With DFT-LDA, we obtain for RbCuH2 (Fd-3m) a polycrystalline shear wave velocity of 2.534 km/s and a θD^el of 351.8 K.
Calculations on the V(Nb)^× defect in NbNi5 (F-43m) (supercell size: 24 atoms, chemical potential limit: Nb-rich) with GGA-PBEsol yield a formation energy E_f of 5.2 eV.